Computed values

Task: estimate the AM05 result for HfV2In (#123) (on the lattice of HfZr2In) (remark: doubtful).
Answer: mean Fermi velocity 1.709 10⁵ m/s

Q: What does HSE give for Li2BaSiSe4 (#121)?
A: The computed band gap is 2.88 eV.
In the lab, Li2BaSiSe4 (I-42m) shows a band gap of 2.47 eV (tetragonal).

Task: estimate the PET-OMAD-S (machine-learned potential) result for SrLaLiSTe2 (#63).
Answer: bulk modulus 40 GPa

Q: What does optB88-vdW give for MoWPt4Si6 (#6) (-2% biaxial strain in the (001) plane)?
A: The density of states within about 0.4 eV of the Fermi level is 0.222 states/eV per atom.

Q: What does SCAN give for IrRhIn4 (#123)?
A: The density of states within about 0.2 eV of the Fermi level is 0.491 states/eV per atom.

Q: What does MACE-MPA-0 (machine-learned potential) give for Rh5Al3 (#65) (remark: without LO-TO splitting)?
A: The highest zone-center phonon frequency is 336 cm⁻¹.

Q: What does r²SCAN give for La2FeIr4Ge3 (#115) (remark: not the ground state)?
A: The net magnetic moment is 0.28 μB per atom.

Task: estimate the HSEsol result for CaBeSbH (#156).
Answer: computed smallest direct gap 2.466 eV and hole mass (harmonic mean over directions) 0.431 m_e

Task: estimate the r²SCAN result for Lu2SSe2 (#5).
Answer: formation energy -2.16 eV per atom

Q: What does SevenNet-l3i5+D3(BJ) (machine-learned potential) give for BiAs7O12 (P1)?
A: The shear modulus (Hill average) is 13.68 GPa, the Young's modulus (Hill average) is 31.74 GPa and the Poisson's ratio (Hill average) is 0.160.

Q: What does rigid-ion Morse (force field) give for tetragonal SrSnO3 (#140) (+3% biaxial strain in the (001) plane)?
A: The energy relative to the unstrained cell is 19.08 meV/atom and the mean in-plane stress, positive in tension is 7.283 GPa.

Q: What does PET-OMat-S (machine-learned potential) give for MgRh2S4 (Fd-3m)?
A: The shear modulus (Hill average) is 36.08 GPa, the Young's modulus (Hill average) is 96.42 GPa, the elastic constant C11 is 138.1 GPa, the elastic constant C12 is 78.14 GPa, the elastic constant C44 is 40.82 GPa and the Poisson's ratio (Hill average) is 0.336.